{"compound": "ordered K0.75Na0.25H", "space_group": "#221", "method": "r²SCAN+D3(BJ)", "bulk modulus B_0 [GPa]": 17}
{"compound": "Cu2ScYO4(11-20) surface", "space_group": "#164", "system": "5.0-Å-thick slab", "method": "HSE06", "EA [eV]": 1.6}
{"compound": "TaCoBaO5", "space_group": "#15", "method": "HSE06", "calculated band gap [eV]": 2.4}
{"compound": "ordered W0.5Mo0.5S2", "system": "2D sheet", "method": "r2SCAN", "ionization potential (IP) [eV]": 6.0}
{"compound": "WCa3N3", "space_group": "#176", "system": "oxygen incorporated on the nitrogen sublattice, on 1 of 12 sublattice sites", "method": "r²SCAN+rVV10", "average DOS within approximately ±0.4 eV of the Fermi level [states/eV per atom]": 0.468}
{"compound": "InYI6", "system": "neutral yttrium antisite on the indium site in a sheet, 32-atom supercell", "method": "WC", "EA [eV]": 4.5}
{"compound": "ordered Ge0.5Si0.5O2", "space_group": "#17", "system": "neutral oxygen monovacancy (next to 1 Ge and 1 Si), 24-atom supercell", "method": "HSE06", "average outward displacement of the defect's nearest neighbors [Å]": -0.237, "largest atomic shift in the host crystal [Å]": 0.988}
{"compound": "CrPt6In", "space_group": "P4/mmm", "system": "Cu substituting for Cr, 1 in 4", "method": "BEEF-vdW", "remark": "doubtful", "net μ_spin per cell [Bohr magnetons]": 7.14}
{"compound": "Ga2InN2As", "space_group": "#156", "system": "neutral gallium monovacancy (next to 4 N), vs. pure elements, 48 atoms/cell", "method": "r²SCAN+D4", "remark": "doubtful", "ΔE_f [eV]": 3.8}
{"compound": "NiIr4W5", "space_group": "#123", "method": "PBEsol", "E_f [eV/atom]": -0.2}
{"compound": "VNiGa", "space_group": "I4mm", "system": "neutral Ni-on-V antisite, 27-atom cell, from the pure elements", "method": "PBEsol", "ΔE_f [eV]": 0.4}
{"compound": "Ni8Te(001) surface", "space_group": "#139", "system": "3.6-Å-thick slab", "method": "PBEsol", "net magnetic moment μ [μB per atom]": 0.4}